Simulation summary

Cs₃Bi₃Te₂SSe₃ in Cm was studied in DFT-PBEsol, where its electron band mass equals 0.17 mₑ. MoNb₂CN₂ in I4/mmm was studied in DFT-PBEsol, where its C33 equals 586.3 GPa, its C44 equals 102.6 GPa, its ħω_p (directional average) equals 8.164 eV, its intraband plasma energy for polarisation parallel to the basal plane equals 8.751 eV, its ħω_p,c equals 6.841 eV and its orientation-averaged ρλ product equals 5.649 10⁻¹⁶ Ω m². Within rVV10, SnGe₅P₆ in Cm (at 3 GPa) is found to have a density of electronic states g(E) within roughly 0.4 eV on either side of the Fermi level of 0.102 states/eV per atom. ordered CsNa₀.₅Li₀.₅Te₀.₂₅Se₀.₇₅ in Fmm2 was studied in DFT-PBEsol, where its average volume per atom equals 32.1 Å³/atom. Within r2SCAN+D3(BJ), CaZn₂WO₆ in R3 is found to have an εs of 19.6. RbMgSbBr6 in P312 was studied in AM05, where its theoretical lowest direct bandgap equals 3.061 eV. ZrWS₄ in P2/m was studied in r2SCAN+D3(BJ), where its average nearest-neighbor distance at the 6-coordinate W site equals 2.438 angstrom. In the lab, BiCuSeO (P4/nmm) shows a thermal conductivity of 0.9 W/(m K) (298 K, undoped, total). Within DFT-PBEsol, BiCuSeO in P4/nmm (-0.75% biaxial strain in the (001) plane) (remark: doubtful) is found to have a κL along the c axis at room temperature of 0.961 W/mK. TaNb7 in P4/mmm was studied in DFT (r2SCAN), where its ρ equals 9.565 g/cc, its mean nearest-neighbour (NN) spacing equals 2.860 angstrom, its unit-cell parameter a equals 4.662 angstrom, its c-axis length equals 6.641 angstrom and its average nearest-neighbor distance at the 8-coordinate Nb site equals 2.861 angstrom. Within rVV10, Te2Se in P63mc is found to have an average volume per atom of 31.6 Å³/atom. TaTiB₄ in P6/mmm was studied in DFT-PBEsol, where its ab-plane electron-phonon resistivity at room temperature equals 5.072 micro-ohm cm, its λe-ph equals 0.295 and its average distance an electron travels between collisions at room temperature equals 17.57 nm. HfTiAg in P4/nmm was studied in MACE-MPA-0 (machine-learned potential), where its softest optical mode frequency at q = 0 (negative if unstable) equals 65.78 cm^-1. Within PBEsol+D3(BJ), InAl₂N₃ in P3m1 (-1.5% uniaxial strain along [0001]) is found to have a theoretical VBM–CBM gap of 1.39 eV. Ta₃W in Pm3̄n was studied in PET-MAD-S 1.6 (machine-learned potential), where its average volume per atom equals 17.6 Å³/atom. Within hybrid DFT (HSE06), BaTe in Pm3̄m (at 3 GPa) is found to have a theoretical lowest direct bandgap of 1.663 eV. MgAg₂SiS₄ in Pmn2₁ was studied in AM05, where its average volume per atom equals 21.6 Å³/atom. In experiments on Zr2Si (I4/mcm), the formation enthalpy is -210 kJ/mol (298 K). Within r2SCAN+rVV10, Zr2Si in I4/mcm is found to have an E_form of -0.85 eV/atom. Within DFT (r2SCAN), K3Cu3P2 in R-3m is found to have a theoretical VBM–CBM gap of 1.45 eV. RbBrF₂ in P6₃/mmc (-1% biaxial strain in the (0001) plane) was studied in DFT (r2SCAN) (remark: without LO-TO splitting), where its highest optical phonon frequency at Γ equals 504 cm^-1. HfCr2 in Fd-3m was studied in hybrid DFT (HSE06), where its average volume per atom equals 14.5 Å³/atom. Within SOGGA11, B2 FeSi is found to have an average volume per atom of 10.9 Å³/atom. Within PET-OMat-S (machine-learned potential), LiHgI3 in C2/m is found to have a Voigt–Reuss–Hill shear modulus of 4.99 GPa, a Young's modulus (Voigt–Reuss–Hill average) of 13.07 GPa, a largest normal-mode wavenumber at the simulation cell's Brillouin-zone center of 186.0 cm^-1, a Poisson's ratio νH in the Hill approximation of 0.310, an isotropic aggregate VP of 1.870 km/s and a polycrystalline shear wave velocity of 0.981 km/s. Ti₂Ni₃Pd₃ in C222 was studied in EAM (force field), where its bulk modulus equals 133 GPa. GaAl₂P₃ in P3m1 was studied in GFN1-xTB (tight binding), where its average volume per atom equals 21.8 Å³/atom.